Simulation summary

crystal & system & method & remark & (-/+) level's depth below the conduction band minimum [eV] \\
\hline
single N-for-O substitution in a low-density model of amorphous InGaZnO$_4$ at 5.24 g/cm³ & mean over sites & HSE06 (relaxed in HSE06) & a learned potential made the glass; not checked against measurements, and a related check on crystals missed; the RPA puts such levels lower in energy & 1.10 \\